DFT results

bare C54-TiSi2(001), Ta atom (in Cl4Ta; bonded to 4 Cl, and to 2 Si and 2 Ti of the surface) of reacted TaCl5 (split into Cl4Ta (on Si and Ti) and Cl (on Ti)), coverage 0.64 per nm² by r2SCAN+rVV10 (remark: the thin slab distorts; the surface is metastable, as it has a lower form; other products may be lower) → distance from Ta to its nearest bonded Cl neighbour 2.43 Å, longest Ta-Cl bond distance 2.53 Å, minimum adsorbate–substrate bond length d(Ta–Si) 2.50 Å, Ta-Si bond length to surface (max) 2.51 Å, r(Ta_ads–Ti_surf) 3.08 Å, vertical distance above the highest heavy atom of the adsorbate-free surface 2.0 Å
pristine α-Al2O3(0001), Ta atom (bonded to 5 Cl, and to 3 O of the surface) of intact adsorbed TaCl5, 0.73 nm⁻² coverage by r2SCAN+rVV10 → distance from Ta to its nearest bonded Cl neighbour 2.36 Å, longest Ta-Cl bond distance 2.61 Å, minimum adsorbate–substrate bond length d(Ta–O) 2.12 Å, Ta-O bond length to surface (max) 2.35 Å, vertical distance above the highest heavy atom of the adsorbate-free surface 1.7 Å